Compound	Space group	System	Functional	Remark	Result
trigonal Ga3NPSb	P3m1	-	DFT-PBEsol	-	resistivity times mean free path, ρλ (along c) 121.1 10⁻¹⁶ Ω m²; Poisson's ratio (Hill average) 0.329; longitudinal speed of sound in a polycrystal 4.659 km/s; transverse speed of sound in a polycrystal 2.353 km/s; elastic Debye temperature 291.5 K
trigonal BCd2	P-3m1	-	DFT-PBEsol	-	resistivity times mean free path, ρλ (along c) 11.82 10⁻¹⁶ Ω m²
tetragonal Cd2Sn2Sr	I4/mmm	on the lattice of SrCd2Ge2	DFT (r2SCAN)	-	resistivity times mean free path, ρλ (along c) 17.86 10⁻¹⁶ Ω m²
tetragonal Ru2Ti3W	P4/mmm	-	DFT (r2SCAN)	-	resistivity times mean free path, ρλ (along c) 14.38 10⁻¹⁶ Ω m²
tetragonal Ir2MoTiY	I-4m2	-	DFT (r2SCAN)	-	resistivity times mean free path, ρλ (along c) 18.97 10⁻¹⁶ Ω m²
hexagonal Al3Cu2Sr	P6/mmm	-	DFT (r2SCAN)	-	resistivity times mean free path, ρλ (along c) 15.37 10⁻¹⁶ Ω m²
hexagonal LaRh2Zn3	P6/mmm	-	DFT (r2SCAN)	-	resistivity times mean free path, ρλ (along c) 8.887 10⁻¹⁶ Ω m²
SrCu3Zn2	P6/mmm	-	DFT (r2SCAN)	-	resistivity times mean free path, ρλ (along c) 7.190 10⁻¹⁶ Ω m²
tetragonal As2CaNi2	I4/mmm	on the lattice of CaRu2As2	DFT (r2SCAN)	-	resistivity times mean free path, ρλ (along c) 12.93 10⁻¹⁶ Ω m²
tetragonal CuGe2LaZn	I-4m2	-	DFT-PBEsol	-	resistivity times mean free path, ρλ (along c) 14.52 10⁻¹⁶ Ω m²
hexagonal AuLaSi	P6_3/mmc	-	DFT (r2SCAN)	-	resistivity times mean free path, ρλ (along c) 77.59 10⁻¹⁶ Ω m²
SrMgZn	P4/nmm	-	DFT (r2SCAN)	-	resistivity times mean free path, ρλ (along c) 52.34 10⁻¹⁶ Ω m²
tetragonal Ca2IrLa2	P4/mmm	-	DFT-PBEsol	doubtful	resistivity times mean free path, ρλ (along c) 27.76 10⁻¹⁶ Ω m²
tetragonal RuSiY	P4/nmm	on the lattice of YNiSi	DFT-PBEsol	-	resistivity times mean free path, ρλ (along c) 14.54 10⁻¹⁶ Ω m²
tetragonal Y4Zr	I4/m	-	DFT (r2SCAN)	-	resistivity times mean free path, ρλ (along c) 20.75 10⁻¹⁶ Ω m²
Sr2Pd	I4/mmm	-	DFT-PBEsol	-	resistivity times mean free path, ρλ (along c) 21.81 10⁻¹⁶ Ω m²; Poisson's ratio (Hill average) 0.279; longitudinal speed of sound in a polycrystal 2.967 km/s; transverse speed of sound in a polycrystal 1.643 km/s; elastic Debye temperature 170.0 K